tetragonal CaNbPd6 (space group P4/mmm), neutral calcium vacancy, supercell of 32 atoms | DFT (r2SCAN) (remark: doubtful) | D(E) averaged from about 0.4 eV below to about 0.4 eV above EF: 0.540 states/eV per atom
Pd7In (space group I4/mmm) | MACE-MPA-0 (machine-learned potential) | min. optical phonon freq. at Γ (imag. as negative): 92.60 1/cm
hexagonal C2Sc4SeSn (space group P-6m2), neutral tin antisite on the selenium site, supercell of 32 atoms | OFR2 | D(E) averaged from about 0.4 eV below to about 0.4 eV above EF: 0.285 states/eV per atom
orthorhombic PtSSi (space group Pca21), (100) surface, 5.8 Å thin film | DFT (PBEsol) | EA: 4.36 eV
Pd2Se3S (space group P-3m1) | r2SCAN+D3(BJ) | D(E) averaged from about 0.4 eV below to about 0.4 eV above EF: 0.357 states/eV per atom | mixing energy relative to PdSe2 and PdS2 in the P-3m1 structure: 2.257 meV per atom
orthorhombic AgCuLa2 (space group Pmc21) | hybrid DFT (HSE06) | D(E) averaged from about 0.2 eV below to about 0.2 eV above EF: 0.516 states/eV per atom
rhombohedral NbRb3SeTe3 (space group R3m), neutral selenium antisite on the tellurium site, supercell of 32 atoms | DFT (r2SCAN) | mean radial shift ⟨Δr⟩ of the defect's first neighbours (negative if inward): -0.004 Å | largest displacement of a host atom: 0.350 Å
rhombohedral AuGaS2 (space group R-3m), nitrogen-on-sulfur substitution, 1 in every 14 substituted | DFT (r2SCAN) | substitutional energy: 2.60 eV